1. amorphous hydrogenated silicon carbonitride (a-SiCN:H) containing 39 at.% hydrogen (Si<sub>36</sub>N<sub>22</sub>C<sub>28</sub>H<sub>54</sub> model), reaction Si-C + CH3OH → Si-OCH3 + H-C of one molecule with one Si-C bond, product configuration for a single 1.92 Å bond chosen for a low saddle-point energy, initial neighbours 2 N and 2 C for the attacked Si, 1 H and 3 Si for the leaving C, angles to the bond at the latter 93°, 102° and 146°: r2SCAN+rVV10 (remark: the glass is a bond-switching model) Si(attacked)–C(leaving) distance 3.05 angstrom, interatomic distance from the attacked Si center to the O of the reacting molecule 1.67 angstrom, d(O_molecule–H_transferred) 1.78 angstrom, d(C_leaving–H_transferred) 1.09 angstrom
2. hydrogenated amorphous silicon carbide (SiC:H) with 42% H (modelled as Si40C44H60), reaction Si-C + HF → Si-F + H-C of one molecule with one Si-C bond, at one 1.92 Å bond picked as typical, with the attacked Si bonded to 4 C, and the leaving C to 2 H and 2 Si at angles of 103°, 109° and 120° to the bond, in the product: r2SCAN+rVV10 (remark: the glass is a bond-switching model) Si(attacked)–C(leaving) distance 3.68 angstrom, interatomic distance from the attacked Si center to the F of the reacting molecule 1.62 angstrom, d(F_molecule–H_transferred) 2.69 angstrom, d(C_leaving–H_transferred) 1.09 angstrom
3. organosilicate glass (SiCOH) with two methyl groups to three Si (modelled as Si27C18O45H54), reaction Si-CH3 + H2S → Si-SH + CH4 of one molecule with one Si-CH3 bond, at one 1.84 Å bond picked for a low transition state, with the attacked Si bonded to 3 O and 1 C, and the leaving C to 3 H and 1 Si at angles of 109°, 112° and 112° to the bond, with the molecule beside it, before it reacts: r2SCAN+rVV10 (remark: the glass is a bond-switching model) Si(attacked)–C(leaving) distance 1.84 angstrom, interatomic distance from the attacked Si center to the S of the reacting molecule 4.45 angstrom, d(S_molecule–H_transferred) 1.34 angstrom, d(C_leaving–H_transferred) 4.48 angstrom